* polar orthorhombic ZrO2 (space group Pca2_1) with 3.12% of the cations replaced by Ba and 6.25% by Nb, stress-free, one quasi-random Zr29Nb2BaO64 cell: DFT-PBEsol (remark: not checked against measurements) bulk modulus K (VRH) 190 GPa, isotropic aggregate shear modulus, (G_V + G_R)/2 95 GPa
* Gd,F-codoped polar orthorhombic ZrO2 (Pca2₁) with Gd on 6.25% of cation sites and F on 3.12% of anion sites, stress-free, one quasi-random Zr30Gd2O62F2 cell: DFT-r2SCAN (remark: not checked against measurements) bulk modulus K (VRH) 199 GPa, isotropic aggregate shear modulus, (G_V + G_R)/2 100 GPa
* monoclinic (P21/c) HfO2 with Be on 6.25% of the cation sites and compensating vacancies on 3.12% of the O sites, stress-free, one quasi-random Hf30Be2O62 cell: r2SCAN+rVV10 (remark: not checked against measurements) bulk modulus K (VRH) 200 GPa, isotropic aggregate shear modulus, (G_V + G_R)/2 94 GPa
* chromium-doped ZrO2, monoclinic P21/c polymorph, 12.5% cation-site substitution, 3.12% of O sites vacant as compensation, stress-free, one quasi-random Zr28Cr4O62 cell: r2SCAN+rVV10 (remark: not checked against measurements) bulk modulus K (VRH) 160 GPa, isotropic aggregate shear modulus, (G_V + G_R)/2 90 GPa
* Mg-doped polar orthorhombic (Pca2_1) Hf0.5Zr0.5O2 with Mg on 3.12% of cation sites, compensating vacancies on 1.56% and uncompensated vacancies on 3.12% of the O sites, stress-free, one quasi-random Zr16Hf15MgO61 cell: DFT-r2SCAN (remark: not checked against measurements) bulk modulus K (VRH) 198 GPa, isotropic aggregate shear modulus, (G_V + G_R)/2 98 GPa
* Y-doped polar orthorhombic (Pca2_1) ZrO2 with Y on 6.25% of cation sites, compensating vacancies on 1.56% and uncompensated vacancies on 1.56% of the O sites, stress-free, one quasi-random Zr30Y2O62 cell: DFT-HSE06 (remark: not checked against measurements) bulk modulus K (VRH) 201 GPa, isotropic aggregate shear modulus, (G_V + G_R)/2 97 GPa
* polar orthorhombic (Pca21) Hf0.75Zr0.25O2 with Sr on 3.12% of the cation sites and compensating vacancies on 1.56% of the O sites, stress-free, one quasi-random Hf23Zr8SrO63 cell: r2SCAN+rVV10 (remark: not checked against measurements) bulk modulus K (VRH) 213 GPa, isotropic aggregate shear modulus, (G_V + G_R)/2 110 GPa
* P42/nmc-phase ZrO2 with 6.25% Si on the cation sublattice, dopants filling neighbouring cation planes one by one, the planes normal to the c axis of the polar phase, stress-free, Zr30Si2O64 cell: r2SCAN+rVV10 (remark: not checked against measurements) bulk modulus K (VRH) 158 GPa, isotropic aggregate shear modulus, (G_V + G_R)/2 56 GPa
* Al–Gd co-doped polar o-phase ZrO2 (Pca2_1) with Al on 6.25% and Gd on 6.25% of cation sites, compensated by vacancies on 3.12% of O sites, stress-free, one quasi-random Zr28Al2Gd2O62 cell: r2SCAN+rVV10 (remark: not checked against measurements; a more distorted form of the stress-free polar phase is lower) bulk modulus K (VRH) 187 GPa, isotropic aggregate shear modulus, (G_V + G_R)/2 84 GPa
* tetragonal (P42/nmc) HfO2 with Cd on 9.38% of the cation sites and compensating vacancies on 4.69% of the O sites, stress-free, one quasi-random Hf29Cd3O61 cell: r2SCAN+rVV10 (remark: not checked against measurements; the tetragonal cell is distorted, and is tetragonal only on average) bulk modulus K (VRH) 212 GPa, isotropic aggregate shear modulus, (G_V + G_R)/2 57 GPa
* monoclinic ZrO2, space group P21/c, with Sn substituted on 37.5% of the cation sublattice, stress-free, one quasi-random Zr20Sn12O64 cell: r2SCAN+rVV10 (remark: not checked against measurements; the monoclinic phase is strongly distorted) bulk modulus K (VRH) 178 GPa, isotropic aggregate shear modulus, (G_V + G_R)/2 74 GPa
* polar orthorhombic HfO2 (space group Pca2_1) with 3.12% of the cations replaced by La and 3.12% by Nb, stress-free, one quasi-random Hf30LaNbO64 cell: DFT (LDA) (remark: not checked against measurements) bulk modulus K (VRH) 231 GPa, isotropic aggregate shear modulus, (G_V + G_R)/2 115 GPa
* polar orthorhombic HfO2 (space group Pca2_1) with 6.25% of the cations replaced by Ca and 6.25% by Mo, stress-free, one quasi-random Hf28Ca2Mo2O64 cell: DFT (LDA) (remark: not checked against measurements) bulk modulus K (VRH) 218 GPa, isotropic aggregate shear modulus, (G_V + G_R)/2 109 GPa
* Al–Ga co-doped polar o-phase ZrO2 (Pca2_1) with Al on 3.12% and Ga on 3.12% of cation sites, compensated by vacancies on 1.56% of O sites, stress-free, one quasi-random Zr30AlGaO63 cell: DFT-PBEsol (remark: not checked against measurements) bulk modulus K (VRH) 186 GPa, isotropic aggregate shear modulus, (G_V + G_R)/2 78 GPa
* Hf0.5Zr0.5O2 in the monoclinic P21/c phase with cation-site fractions of 12.5% La and 6.25% Si and a compensating O-site vacancy fraction of 3.12%, stress-free, one quasi-random Hf13Zr13La4Si2O62 cell: r2SCAN+rVV10 (remark: not checked against measurements) bulk modulus K (VRH) 165 GPa, isotropic aggregate shear modulus, (G_V + G_R)/2 77 GPa
* polar orthorhombic HfO2 (space group 29) with cation-site Zn at 9.38% and compensating O vacancies on 4.69% of the O sublattice, stress-free, one quasi-random Hf29Zn3O61 cell: DFT (LDA) (remark: not checked against measurements) bulk modulus K (VRH) 211 GPa, isotropic aggregate shear modulus, (G_V + G_R)/2 89 GPa
* polar orthorhombic HfO2 (space group 29) with cation-site Er at 12.5% and compensating O vacancies on 3.12% of the O sublattice, stress-free, one quasi-random Hf28Er4O62 cell: DFT-PBEsol (remark: not checked against measurements) bulk modulus K (VRH) 204 GPa, isotropic aggregate shear modulus, (G_V + G_R)/2 88 GPa
* O-deficient orthorhombic Pca2_1 Hf0.5Zr0.5O2 with uncompensated vacancies on 3.12% of the O sites, stress-free, one quasi-random Hf16Zr16O62 cell: r2SCAN+rVV10 (remark: not checked against measurements) bulk modulus K (VRH) 211 GPa, isotropic aggregate shear modulus, (G_V + G_R)/2 112 GPa
* Al–Ge co-doped polar o-phase ZrO2 (Pca2_1) with Al on 6.25% and Ge on 3.12% of cation sites, compensated by vacancies on 1.56% of O sites, stress-free, one quasi-random Zr29Al2GeO63 cell: DFT-HSE06 (remark: not checked against measurements; the polar phase is strongly distorted) bulk modulus K (VRH) 185 GPa, isotropic aggregate shear modulus, (G_V + G_R)/2 76 GPa
* tetragonal (P42/nmc) HfO2 with Y on 3.12% of the cation sites and Nb on 3.12% of the cation sites, stress-free, one quasi-random Hf30YNbO64 cell: r2SCAN+rVV10 (remark: not checked against measurements) bulk modulus K (VRH) 199 GPa, isotropic aggregate shear modulus, (G_V + G_R)/2 61 GPa
* polar orthorhombic ZrO2 (space group 29) with cation-site Sb at 12.5% and compensating O vacancies on 3.12% of the O sublattice, stress-free, one quasi-random Zr28Sb4O62 cell: DFT-HSE06 (remark: not checked against measurements; uncertain, as one strain is very soft) bulk modulus K (VRH) 146 GPa, isotropic aggregate shear modulus, (G_V + G_R)/2 70 GPa
* Gd/F co-substituted tetragonal Hf0.5Zr0.5O2 of space group P42/nmc, with Gd on 6.25% of cation sites and F on 3.12% of anion sites, stress-free, one quasi-random Hf15Zr15Gd2O62F2 cell: r2SCAN+rVV10 (remark: not checked against measurements) bulk modulus K (VRH) 190 GPa, isotropic aggregate shear modulus, (G_V + G_R)/2 59 GPa
* polar orthorhombic (Pca21) ZrO2 with N on 3.12% of the anion sites and H on 3.12% of the anion sites, stress-free, Zr32O60N2H2 cell: DFT-r2SCAN (remark: not checked against measurements) bulk modulus K (VRH) 208 GPa, isotropic aggregate shear modulus, (G_V + G_R)/2 103 GPa
* polar orthorhombic (Pca21) Hf0.5Zr0.5O2 with Ge on 6.25% of the cation sites and uncompensated vacancies on 1.56% of the O sites, stress-free, one quasi-random Hf15Zr15Ge2O63 cell: DFT (LDA) (remark: not checked against measurements) bulk modulus K (VRH) 210 GPa, isotropic aggregate shear modulus, (G_V + G_R)/2 101 GPa